Computed values

Formula, Space group, Theory, Theoretical smallest valence-to-conduction band separation at the same k-point [eV]
B3O6Sb, C2, DFT-HSE06, 5.83